Calculated properties

amorphous InGaZnO4 with OH (rearranged, 6.9 HF adsorbed per nm²), removal of one surface atom as InF3(g), A = 1.16 nm² per surface cell / HSE06//r²SCAN+rVV10 (remark: not checked against measurements; a rebuilt layer, which a real surface needn't reach; an upper bound; one patch of a glass that a learned potential made) / removal energy (at the easiest site found, with any ligands taken from the surface): 4.50 eV
gas-phase reaction e + SiF3Cl → SiF2Cl + F⁺ + 2e / ωB97M-V//ωB97X-D3(BJ) (remark: not checked against measurements) / thermochemical threshold energy at 0 K: 24.34 eV
Al ad-cluster of 6 atoms on Si(111) with full H termination, one H to each top Si atom, most stable three-dimensional or standing geometry / r²SCAN+rVV10 (remark: the heaped form may be barely stable, or a saddle) / shortest Al-Al distance within the cluster: 2.51 Å / shortest distance to a surface H atom: 1.75 Å / net Hirshfeld spin moment on the cluster: 0.0 μB / adhesion energy against the free cluster frozen in this shape (positive if bound): 1.03 eV
α-quartz SiO2(0001) with a geminal silanol density of 9.7 nm⁻², etch step (*O)SiF3 + H2(g) → *OH + SiHF3(g) (H2 breaking the last Si-O back bond; once the site has reacted with 1 HF), 1.44 nm² slab model / HSE06-D3(BJ)//r²SCAN+rVV10 (remark: r2SCAN+rVV10 missed its lab check on barriers) / activation barrier (from the adsorbed state): 2.11 eV / transition-state energy (relative to the separated reactants): 2.00 eV / reverse barrier (from the adsorbed products): 1.47 eV
cubic HfRh in Pm-3m, No. 221, structure optimized with r2SCAN / PBEsol + Boltzmann transport with a constant mean free path (remark: not checked against measurements; the lattice has imaginary phonons at 295 K in one or more functionals) / transverse orbital magnetoresistance Δρ/ρ (averaged over three axes, with field times mean free path at 100 T nm): 0.74 % / transverse orbital magnetoresistance Δρ/ρ (averaged over three axes, with field times mean free path at 1000 T nm): 21 % / longitudinal orbital magnetoresistance Δρ/ρ (averaged over three axes, with field times mean free path at 100 T nm): 0.41 % / longitudinal orbital magnetoresistance Δρ/ρ (averaged over three axes, with field times mean free path at 1000 T nm): 10 %
decomposition of CH2OH* into HCHO* and H* over the Mo/Si-terminated (110) facet of MoSi2 in its tetragonal phase / r²SCAN+rVV10//rev-vdW-DF2 (remark: not checked against measurements) / reaction energy (each species adsorbed separately): -0.96 eV
a free-standing (100) film of 3 cation layers cut from monoclinic (P21/c) ZrO2, bare / r²SCAN+rVV10 (remark: not checked against measurements) / surface stress along the cell's 5.23 Å edge (positive if tensile): 1.90 N/m / surface stress perpendicular to the cell's 5.23 Å edge (positive if tensile): -1.38 N/m / magnitude of the shear surface stress along the cell's 5.23 Å edge: 0.00 N/m
SiF(CH3)2(a) → SiFCH3(a) + CH3(a) on the ruthenium (0001) surface / optB88-vdW//rev-vdW-DF2 (remark: the same calculation in rev-vdW-DF2 missed its lab check) / activation barrier from the adsorbed reactant: 0.24 eV
near-interfacial V_O defect with one F atom added, a-HfO2 on a-InGa3Zn2O8, 0.2 Å from interface 1 on the amorphous HfO2 side / HISS (remark: one site in one model; includes a wider rearrangement of the stack; a lower structure may be missing; not checked against measurements) / binding energy (positive if bound) relative to a free F atom (Fermi level at the VBM of amorphous InGa3Zn2O8): 1.09 eV / binding energy (positive if bound) relative to a free F atom (Fermi level at mid-gap of amorphous InGa3Zn2O8): 3.00 eV / binding energy (positive if bound) relative to a free F atom (Fermi level at the CBM of amorphous InGa3Zn2O8): 4.90 eV
amorphous HfO2 with 6.7 OH per nm², reaction EtSH → SEt* + H* (by S-H scission; EtSH = ethanethiol), 1.19 nm² cell / rev-vdW-DF2//r²SCAN+rVV10 (remark: r2SCAN+rVV10 missed its lab check on barriers; one patch of a glass that a learned potential made; other bonds change too) / activation barrier (from the adsorbed state): 0.39 eV / transition-state energy (relative to the separated reactants): -0.42 eV
4H-SiC, interstitial B atom (B_i), lowest formation energy configuration for each q / HSE06 hybrid DFT (remark: not checked against measurements) / change in formation energy at a hydrostatic volume change of -1.5% (charge +3, Fermi level at the valence band top): 33 meV / change in formation energy at a hydrostatic volume change of +1.5% (charge +3, Fermi level at the valence band top): -34 meV / change in formation energy at -2% biaxial strain in the (001) plane (charge +3, Fermi level at the valence band top): 338 meV / change in formation energy at +2% biaxial strain in the (001) plane (charge +3, Fermi level at the valence band top): 169 meV / change in formation energy at -1% strain under uniaxial stress along [100] (charge +3, Fermi level at the valence band top): 222 meV / change in formation energy at +1% strain under uniaxial stress along [100] (charge +3, Fermi level at the valence band top): 88 meV
bare Cu(100) following iodine adsorption, 7.9 × 10¹⁴ cm⁻² I added, reaction 1/2 I2(g) → I(surface), A = 1.01 nm² per surface cell / RPBE//r²SCAN+rVV10 (remark: r2SCAN+rVV10 missed its lab check; a rebuilt layer, which a real surface needn't reach) / mean reaction energy (from zero up to this coverage): -0.85 eV / mean reaction energy (from 3.9 per nm² up to this coverage): -0.28 eV
wurtzite AlN alloyed with Zn and Mo at 25% and 8.33% of the cation sites, respectively, zero pressure, one Al32Zn12Mo4N48 SQS / HSE06 hybrid DFT / static permittivity perpendicular to c (at fixed strain): 10.51 / static permittivity along c (at fixed strain): 12.21
amorphous AlOF, reaction Al(PMe3)* + 3 F* → Al vacancy + AlF3(PMe3)(g) at a top Al atom (originally bonded to 4 F and 2 O), in a rebuilt form of the surface, 1.39 nm² cell / RPBE//r²SCAN+rVV10 (remark: not checked against measurements; a state may be metastable; one site of one small amorphous model) / desorption energy of the etch product: 1.64 eV
NH3(ads) on TiSi(210) (Si-term., b < c < a) / detailed balance with unit sticking on rev-vdW-DF2 (remark: this method missed its lab check on binding energies) / log10 of the desorption rate constant in s⁻¹ (200 °C): 3.5 / log10 of the desorption rate constant in s⁻¹ (300 °C): 5.5 / log10 of the desorption rate constant in s⁻¹ (400 °C): 6.9
InAs, Li dopant on an In site (LiIn), in the q = -2 charge state / HSE06 hybrid DFT / on-site force constant of Li (in any direction): 3.5 eV/Å²
gaseous [(LiCl)2]⁻, doublet, rearranged, anion of: lithium chloride dimer / ωB97X-D3(BJ) (remark: the ion is at best metastable) / harmonic wavenumber (mode 1 of 6 in ascending order): 49 cm-1 / harmonic wavenumber (mode 2 of 6 in ascending order): 136 cm-1 / harmonic wavenumber (mode 3 of 6 in ascending order): 139 cm-1 / harmonic wavenumber (mode 4 of 6 in ascending order): 203 cm-1 / harmonic wavenumber (mode 5 of 6 in ascending order): 435 cm-1 / harmonic wavenumber (mode 6 of 6 in ascending order): 659 cm-1
amorphous mixed oxide of indium, gallium and zinc in the atomic proportions 4:2:3, O atom (bonded to 1 In and 2 Ga; 1.99 Å from the defect) at interstitial H (charge -1; as a hydroxyl; nearest metals Zn at 2.4 Å, Zn at 2.4 Å, Ga at 2.5 Å, Zn at 2.6 Å and Ga at 2.8 Å) / r2SCAN meta-GGA (remark: such values missed their lab check; a learned potential made the glass; it may ionize in a larger cell; metals trap two of the electrons, and in HSE06 such forms are almost never as stable as charge +1) / quadrupole coupling C_Q of ¹⁷O: 4.73 MHz / field-gradient asymmetry η: 0.09
anatase TiO2 in I41/amd, Cu on Ti's site, charge -1, spin 1, about D2d symmetry, nucleus: Ti with 6 O at 1.87 to 1.98 Å, 3.74 Å from the atom with the most spin, mean of 4 alike / PBEsol on HSE06 geometries (remark: hardly checked against measurements for such a metal) / isotropic ⁴⁷Ti hyperfine coupling a: -1.44 MHz / axial ⁴⁷Ti hyperfine coupling b (A∥ = a + 2b): -0.57 MHz
non-defect Ge–Ge bond near the interface of Ge(001) covered by GeO2, 1.1 Å into the Ge from interface 1, total charge +1, reaction: Ge-H-Ge → Ge-Ge + H on a nearby anion / HSE06 hybrid DFT (remark: one path at one site in one model; the products have a lower arrangement; not checked against measurements) / reaction energy (final less initial state): -0.40 eV
a-Si3N4 with an areal density of 4.3 per nm² for NH2 and 4.3 per nm² for NH, (benzene)(1,3-cyclohexadiene)ruthenium adsorbed, slab cell with a surface area of 1.16 nm² / r²SCAN+rVV10 (remark: one patch of a glass that a learned potential made; the slab has a lower form) / change in the cell's dipole moment on adsorption (positive if its positive end points outward): 0.06 e Å / zero-point correction to the adsorption energy: 0.03 eV / harmonic entropy of adsorption (250 °C, 1 bar): -192 J/(mol K)
ML NbOBr2 (structure type: NbOI2), ε_biaxial = +2%, optimised from a polar initial guess / DFT-LDA (remark: not checked against measurements) / lattice constant along the metal-oxygen chain axis: 3.890 Å / lattice constant along the halogen-bridged axis: 7.041 Å / thickness between its outer atomic planes: 4.11 Å / metal dimerization (long minus short metal-metal distance across the halogen bridges): 0.996 Å / in-plane 2D polarization: 142 pC/m / effective charge of a metal atom over its polar displacement: 9.9 e
cubic Ir in Fm-3m, No. 225, O bound to a monovacancy / PBEsol on rescaled r²SCAN geometries (remark: not checked against measurements) / log10 of the vacancies per host atom needed to trap half of the O (100 °C): -31.3 / log10 of the vacancies per host atom needed to trap half of the O (400 °C): -17.8 / log10 of the vacancies per host atom needed to trap half of the O (800 °C): -11.5
amorphous Ga-Zn mixed oxide with a molar Ga-to-Zn ratio of 1:1, Zn atom (neighbours O at 1.98, 2.03, 2.07, 2.09 and 2.16 Å; nearest metal Ga at 2.92 Å; 4.75 Å from the defect) at an O vacancy holding one H (charge 0; as H on metal; the missing O was bonded to 2 Ga and 1 Zn; nearest metals Ga at 1.8 Å, Ga at 2.0 Å, Zn at 2.4 Å, Ga at 3.6 Å and Ga at 3.7 Å) / HSE06 on r²SCAN geometries (remark: a learned potential made the glass; this form is never the stable one in HSE06) / net s spin on the atom (in its PAW sphere): 0.002 electrons / net p spin on the atom (in its PAW sphere): 0.002 electrons / net d spin on the atom (in its PAW sphere): 0.002 electrons